DFT results

Crystal  Symmetry  System  Functional  Remark  Surface formation energy [J/m²]
defect chalcopyrite CdGa2S4  I-4  (101) surface  r2SCAN  may be polar  0.6